{"compound": "CuPd", "space_group": "Pm-3m", "system": "in tension along [111], other stresses relaxed", "method": "DFT (r2SCAN)", "lowest phonon frequency (over a small supercell's wavevectors without the translations, negative if imaginary, at 5% tensile strain) [THz]": 0.94, "lowest phonon frequency (over a small supercell's wavevectors without the translations, negative if imaginary, at 7.5% tensile strain) [THz]": 0.35}
{"compound": "gaseous InO2", "system": "name: indium dioxide", "method": "binary-encounter-Bethe (BEB) theory on G0W0 levels//ωB97X-D3(BJ)", "remark": "not checked against measurements", "electron-impact ionization rate coefficient (Maxwellian electrons, kT = 2 eV) [m³/s]": 2.1e-16, "electron-impact ionization rate coefficient (Maxwellian electrons, kT = 3 eV) [m³/s]": 1.6e-15, "electron-impact ionization rate coefficient (Maxwellian electrons, kT = 5 eV) [m³/s]": 1e-14, "electron-impact ionization rate coefficient (Maxwellian electrons, kT = 10 eV) [m³/s]": 5e-14}
{"compound": "beta-gallium oxide", "space_group": "C2/m, no. 12", "system": "substitutional beryllium impurity at the gallium site complexed with a substitutional chlorine impurity at the oxygen site (Be_Ga–Cl_O), charge +1, spin 1/2, on the Ga site with 4 O at a mean 1.84 Å and the O site with 3 Ga at a mean 1.91 Å, about C1 symmetry, nucleus: Ga with 4 O at 1.82 to 1.94 Å, 1.94 Å from the atom with the most spin", "method": "r2SCAN on HSE06 geometries", "remark": "the sign means little, as η is near 1", "quadrupole coupling eQVzz/h of ⁶⁹Ga [MHz]": 27.3}
{"compound": "MoO2Br2* dissociation to MoO2Br* + Br* on the (110) face of Si-terminated Mo3Si carrying 7.4 CH3 per nm²", "system": "1.35 nm² surface supercell", "method": "optB88-vdW//rev-vdW-DF2", "remark": "the same calculation in rev-vdW-DF2 missed its lab check on clean surfaces' barriers; the surface itself rearranges; the layer rearranges into a higher form than its reference, and a lower one may exist; the layer has a lower arrangement that the search missed", "activation barrier from the adsorbed reactant [eV]": 0.53}